Simulation summary

When LaSrSi₃ (#63) is calculated with r2SCAN, the mean imaginary dielectric constant ε₂ due to interband transitions at wavelengths of 800 to 2500 nm is 32.
When GaAu₂ (#36) is calculated with r2SCAN, the mean imaginary dielectric constant ε₂ due to interband transitions at wavelengths of 800 to 2500 nm is 74.
We ran r2SCAN on Rh₂MnHf₃ (#123) and found that its mean imaginary dielectric constant ε₂ due to interband transitions at wavelengths of 800 to 2500 nm is 25.
When Sn₂RuY (#63) is calculated with r2SCAN, the mean imaginary dielectric constant ε₂ due to interband transitions at wavelengths of 800 to 2500 nm is 23.